Simulation summary

Crystal	Symmetry	Theory	Density of Er d states at the Fermi level [per eV per Er atom]
Er1 In1 Ir2	Fm-3m	r²SCAN	0.07
Er1 In1 Pd2	Fm-3m	r²SCAN	0.58